We ran r²SCAN shifted to the HSE06 gap on Pb2RhF7 [P21/c] and found that its long-wavelength index of refraction is 1.80, its high-frequency relative permittivity is 3.25, its 589 nm refractive index is 1.83, its optical birefringence (λ → ∞) is 0.017, its birefringence Δn at 589 nm is 0.018 and its Vd is 37.

We ran r²SCAN shifted to the HSE06 gap on La₃BiO₇ [Cmcm] and found that its long-wavelength index of refraction is 2.08, its high-frequency relative permittivity is 4.33, its 589 nm refractive index is 2.15, its optical birefringence (λ → ∞) is 0.024, its birefringence Δn at 589 nm is 0.037 and its Vd is 21.

When C₄H₉FNO₃P [P2₁2₁2₁] is calculated with r²SCAN+rVV10 shifted to the HSE06 gap, the long-wavelength index of refraction is 1.59, the high-frequency relative permittivity is 2.52, the 589 nm refractive index is 1.60, the optical birefringence (λ → ∞) is 0.012, the birefringence Δn at 589 nm is 0.012 and the Vd is 76.

Experiment gives YPO4 (I41/amd) a refractive index of 1.72 and a size of the birefringence of 0.095 (xenotime, at 589 nm). We ran r²SCAN shifted to the HSE06 gap on tetragonal yttrium(III) phosphate and found that its long-wavelength index of refraction is 1.73, its high-frequency relative permittivity is 2.98, its 589 nm refractive index is 1.74, its optical birefringence (λ → ∞) is 0.073, its birefringence Δn at 589 nm is 0.076 and its Vd is 72.

When C16H18N2O9 [P1] is calculated with r²SCAN+rVV10 shifted to the HSE06 gap, the long-wavelength index of refraction is 1.75, the high-frequency relative permittivity is 3.07, the 589 nm refractive index is 1.80, the optical birefringence (λ → ∞) is 0.411, the birefringence Δn at 589 nm is 0.464 and the Vd is 22.

When Pr₆N₃S₄Cl [Pnma] is calculated with r²SCAN shifted to the HSE06 gap, the long-wavelength index of refraction is 2.50, the high-frequency relative permittivity is 6.26, the 589 nm refractive index is 2.74, the optical birefringence (λ → ∞) is 0.079, the birefringence Δn at 589 nm is 0.069 and the direct absorption onset at α = 1 μm⁻¹ is 2.03 eV.

We ran r²SCAN+rVV10 shifted to the HSE06 gap on UTa₂OS₆Cl₆ [P1̄] and found that its long-wavelength index of refraction is 2.05, its high-frequency relative permittivity is 4.20, its 589 nm refractive index is 2.11, its optical birefringence (λ → ∞) is 0.062, its birefringence Δn at 589 nm is 0.072 and its Vd is 23.

When CsLiPu2Se4 [Cmcm] is calculated with r²SCAN+rVV10 shifted to the HSE06 gap, the long-wavelength index of refraction is 2.43, the high-frequency relative permittivity is 5.88, the 589 nm refractive index is 2.49, the optical birefringence (λ → ∞) is 0.130, the birefringence Δn at 589 nm is 0.089 and the direct absorption onset at α = 1 μm⁻¹ is 1.81 eV.

We ran r²SCAN shifted to the HSE06 gap on K2InCl5·H2O [Pnma] and found that its long-wavelength index of refraction is 1.64, its high-frequency relative permittivity is 2.69, its 589 nm refractive index is 1.66, its optical birefringence (λ → ∞) is 0.031, its birefringence Δn at 589 nm is 0.032 and its Vd is 43.

When NiIn₂PuO₈ [C2/m] is calculated with r²SCAN+U shifted to the HSE06 gap, the long-wavelength index of refraction is 2.43, the high-frequency relative permittivity is 5.91, the 589 nm refractive index is 2.82, the optical birefringence (λ → ∞) is 0.433, the birefringence Δn at 589 nm is 0.931 and the direct absorption onset at α = 1 μm⁻¹ is 2.20 eV.

When C14H17N5OS2Zn [P-1] is calculated with r²SCAN+rVV10 shifted to the HSE06 gap, the long-wavelength index of refraction is 1.78, the high-frequency relative permittivity is 3.18, the 589 nm refractive index is 1.84, the optical birefringence (λ → ∞) is 0.125, the birefringence Δn at 589 nm is 0.154 and the Vd is 16.

When CH₂O₂·HF [Pnma] is calculated with r²SCAN+rVV10 shifted to the HSE06 gap, the long-wavelength index of refraction is 1.47, the high-frequency relative permittivity is 2.17, the 589 nm refractive index is 1.48, the optical birefringence (λ → ∞) is 0.213, the birefringence Δn at 589 nm is 0.221 and the Vd is 74.

When KSc5S8 [C2/m] is calculated with r²SCAN shifted to the HSE06 gap, the long-wavelength index of refraction is 2.44, the high-frequency relative permittivity is 5.97, the 589 nm refractive index is 2.63, the optical birefringence (λ → ∞) is 0.115, the birefringence Δn at 589 nm is 0.156 and the direct absorption onset at α = 1 μm⁻¹ is 3.04 eV.

We ran r²SCAN+rVV10 shifted to the HSE06 gap on C₁₂H₁₄O₅S [P1̄] and found that its long-wavelength index of refraction is 1.63, its high-frequency relative permittivity is 2.66, its 589 nm refractive index is 1.65, its optical birefringence (λ → ∞) is 0.070, its birefringence Δn at 589 nm is 0.075 and its Vd is 62.

We ran r²SCAN shifted to the HSE06 gap + SOC on CsRbIn₂I₈ [R3̄] and found that its long-wavelength index of refraction is 1.93, its high-frequency relative permittivity is 3.74, its 589 nm refractive index is 2.02, its optical birefringence (λ → ∞) is 0.028, its birefringence Δn at 589 nm is 0.041 and its Vd is 13.

We ran r²SCAN shifted to the HSE06 gap on Mg₈Sn₃Si [Pm3̄m] and found that its long-wavelength index of refraction is 3.88, its high-frequency relative permittivity is 15.0, its 589 nm refractive index is 5.54, its direct absorption onset at α = 1 μm⁻¹ is 1.78 eV, its computed absorption edge offset above Eg is 1.43 eV and its direct absorption onset at α = 10 μm⁻¹ is 2.25 eV.

We ran r²SCAN+U shifted to the HSE06 gap on NaCeO2 [I41/amd] and found that its long-wavelength index of refraction is 1.87, its high-frequency relative permittivity is 3.48, its 589 nm refractive index is 1.91, its optical birefringence (λ → ∞) is 0.037, its birefringence Δn at 589 nm is 0.041 and its direct absorption onset at α = 1 μm⁻¹ is 3.15 eV.

When KInS₂ [R3̄m] is calculated with r²SCAN shifted to the HSE06 gap, the long-wavelength index of refraction is 2.28, the high-frequency relative permittivity is 5.20, the 589 nm refractive index is 2.40, the optical birefringence (λ → ∞) is 0.103, the birefringence Δn at 589 nm is 0.129 and the Vd is 14.

We ran r²SCAN shifted to the HSE06 gap on Sr4Bi2O9 [P21/c] and found that its long-wavelength index of refraction is 2.07, its high-frequency relative permittivity is 4.27, its 589 nm refractive index is 2.20, its optical birefringence (λ → ∞) is 0.015, its birefringence Δn at 589 nm is 0.032 and its direct absorption onset at α = 1 μm⁻¹ is 2.58 eV.

We ran r²SCAN+rVV10 shifted to the HSE06 gap on Rb2DyYS4 [P2/m] and found that its long-wavelength index of refraction is 2.15, its high-frequency relative permittivity is 4.60, its 589 nm refractive index is 2.24, its optical birefringence (λ → ∞) is 0.082, its birefringence Δn at 589 nm is 0.104 and its Vd is 16.

When TlBiP₂Se₆ [P2₁/c] is calculated with r²SCAN shifted to the HSE06 gap + SOC, the long-wavelength index of refraction is 3.17, the high-frequency relative permittivity is 10.0, the 589 nm refractive index is 3.86, the optical birefringence (λ → ∞) is 0.105, the birefringence Δn at 589 nm is 0.278 and the direct absorption onset at α = 1 μm⁻¹ is 1.58 eV.

When CoSnF₆ [R3̄] is calculated with r²SCAN+U shifted to the HSE06 gap, the long-wavelength index of refraction is 1.50, the high-frequency relative permittivity is 2.24, the 589 nm refractive index is 1.51, the optical birefringence (λ → ∞) is 0.000, the birefringence Δn at 589 nm is 0.000 and the Vd is 60.

We ran r²SCAN shifted to the HSE06 gap on CsGaH₄ [Pnma] and found that its long-wavelength index of refraction is 1.63, its high-frequency relative permittivity is 2.65, its 589 nm refractive index is 1.66, its optical birefringence (λ → ∞) is 0.009, its birefringence Δn at 589 nm is 0.010 and its Vd is 33.

We ran r²SCAN shifted to the HSE06 gap on CsRb₂K₂ReO₆ [C2/m] and found that its long-wavelength index of refraction is 1.94, its high-frequency relative permittivity is 3.77, its 589 nm refractive index is 2.02, its optical birefringence (λ → ∞) is 0.050, its birefringence Δn at 589 nm is 0.068 and its Vd is 16.